Simulation summary

Sr3Ag2Zn2P4 (space group P-3m1), Se substituting for P (4-fold site), 1 in 16 by vdW-DF2 => ΔE_sub -0.65 eV
Ti5Sc3N8 (space group #166), neutral N-site vacancy (next to 3 Sc and 3 Ti), supercell of 32 atoms by r2SCAN+rVV10 => near-Fermi-level density of states (DOS, window half-width ≈ 0.4 eV) 0.358 states/eV per atom